Computed values

DFT (PBEsol) predicts that InGaAl2P2As2 in Cm has a harmonic mean of the directional hole effective masses of 0.261 m_0 and a highest zone-center phonon frequency of the computed cell of 405.3 cm^-1. SOGGA predicts that AgInGeO4 in I-4 (remark: doubtful) has a harmonic mean of the directional hole effective masses of 3.204 m_0. rVV10 predicts that an ultrathin sheet of BiSeI in P2_1/m (2 layers) has a harmonic mean of the directional hole effective masses of 2.206 m_0. DFT (PBEsol) predicts that Mg2GeO4 in P-3m1 has a harmonic mean of the directional hole effective masses of 5.397 m_0, a GH of 62.77 GPa, a VRH-averaged elastic modulus E of 158.9 GPa, a stiffness matrix element C11 of 170.5 GPa, a stiffness matrix element C12 of 71.90 GPa and a stiffness matrix element C13 of 60.54 GPa. Experimentally, Mg2GeO4 (spinel, Fd-3m) has a shear modulus of 110 GPa (single crystal, 298 K). PBEsol+D3 gives Rb3Li3Zn2CdS6 in F222 (remark: doubtful) a harmonic mean of the directional hole effective masses of 1.651 m_0. TASK predicts that TlKS in Pnma has a harmonic mean of the directional hole effective masses of 2.090 m_0 and a median of the energy distribution of optical transitions of 5.964 eV. mTASK predicts that AuCoS2 in R-3m has a harmonic mean of the directional hole effective masses of 0.776 m_0. DFT (PBEsol) gives CsRb2Ag3As2 in R-3m (remark: doubtful) a harmonic mean of the directional hole effective masses of 0.600 m_0. TASK gives Sn2SiS4 in Cm (remark: doubtful: the cells may differ in a second way, such as a distortion that only some of them made, so their differences needn't come from the stated change) a harmonic mean of the directional hole effective masses of 0.750 m_0. DFT (r2SCAN) predicts that NbS2H in R3m has a harmonic mean of the directional hole effective masses of 0.844 m_0. DFT (PBEsol) predicts that Cd3MgZn2Se5Te in Cm has a harmonic mean of the directional hole effective masses of 0.216 m_0 and a ΔE_mix vs. Cm Cd3Zn3Se5Te and Cm Cd3Mg3Se5Te of -8.318 meV per atom. hybrid DFT (HSE06) gives BaZrO3 in R-3 a harmonic mean of the directional hole effective masses of 2.846 m_0. BEEF-vdW gives Fr2RbNbTe4 in I-42m a harmonic mean of the directional hole effective masses of 1.141 m_0. DFT (PBEsol) predicts that CaGa2P2O7 in R32 has a harmonic mean of the directional hole effective masses of 1.868 m_0. MVS predicts that InGa3Al2N6 in P31m has a harmonic mean of the directional hole effective masses of 0.563 m_0. DFT (r2SCAN) predicts that Cs4CuAgAs2 in C2/m has a harmonic mean of the directional hole effective masses of 1.183 m_0, a GH of 5.73 GPa, a VRH-averaged elastic modulus E of 15.53 GPa, a ΔE_mix vs. Cmcm Cs2AgAs and Cmcm Cs2CuAs of 2.085 meV per atom, a Poisson's ratio (Hill) of 0.356 and a vL (polycrystal) of 2.286 km s⁻¹. AM05 gives K2CdSbH in P2_1/m (remark: doubtful) a harmonic mean of the directional hole effective masses of 0.406 m_0. rev-vdW-DF2 predicts that Sr2AuN in R-3m (remark: doubtful) has a harmonic mean of the directional hole effective masses of 1.355 m_0. DFT (r2SCAN) predicts that Mg2HgZnSe4 in I-42m has a harmonic mean of the directional hole effective masses of 0.356 m_0. MS-PBEl predicts that Cs2K4I5Br in Amm2 has a harmonic mean of the directional hole effective masses of 1.362 m_0. HLE16 gives BaCaScTaO6 in F-43m (remark: doubtful) a harmonic mean of the directional hole effective masses of 1.677 m_0. SOGGA predicts that InAlGaP2As in C2 has a harmonic mean of the directional hole effective masses of 0.204 m_0, a highest zone-center phonon frequency of the computed cell of 407.9 cm^-1 and a ΔE_mix vs. Imm2 InAl2P2As and Imm2 InGa2P2As of 2.072 meV per atom. HISS+SOC gives CsRbAg6TeS3 in Cm a harmonic mean of the directional hole effective masses of 0.721 m_0 and a ΔE_mix vs. C2/m CsRbAg6Te4 and C2/m CsRbAg6S4 of 0.733 meV per atom. DFT (LDA) gives CuAlTe2 in Pm a harmonic mean of the directional hole effective masses of 0.305 m_0.